Calculated properties

HISS gives In4AlGaN6 (space group Pm) a hole effective mass mh* harmonically averaged over directions of 0.424 m_0 and an In2GaN3–In2AlN3 mixing energy (Pm endmembers as reference) of 0.765 meV atom⁻¹.